Computed values

CuPt-ordered InGaSb2 in R3m, (0001) plane strained biaxially by +2.4%; DFT (PBE); lattice parameter a 4.655 Å; lattice constant c 22.03 Å; density ρ 5.158 g/cm^3; mean nearest-neighbor separation 2.765 Å; shortest Sb–X distance (X in the first shell) 2.698 Å; longest center-to-vertex distance in the Sb coordination polyhedron 2.872 Å
cubic Hf3TiN4 in Pm-3m, (111) biaxial strain, ε∥ = +2%, ε⊥ = 0; DFT (PBEsol); calculated bandgap 0.00 eV
trigonal W2MoTaN4 in P3m1; r2SCAN meta-GGA; electronic DOS in a window of about ±0.2 eV centered on the Fermi energy 0.307 states/eV per atom
orthorhombic AuAg3 in Cmmm, uniaxial strain ε = +3% along [001]; DFT (PBE); electronic DOS in a window of about ±0.2 eV centered on the Fermi energy 0.280 states/eV per atom; tension-positive uniaxial stress 1.807 GPa
trigonal Zr10AlIn6Sn in P-31m; r2SCAN meta-GGA; electronic DOS in a window of about ±0.4 eV centered on the Fermi energy 0.909 states/eV per atom
monoclinic PbHg5S6 in Pm; PBE+D3(BJ); cell volume per atom 26.6 Å3/atom
orthorhombic SnSiO4 in Cmmm, (100) plane strained biaxially by -4.5%; MACE-MPA-0 (machine-learned potential) (remark: without LO-TO splitting); highest optical phonon frequency at Γ 947 cm⁻¹
TaMoTe4, sheet; PBE+SOC; calculated bandgap 0.00 eV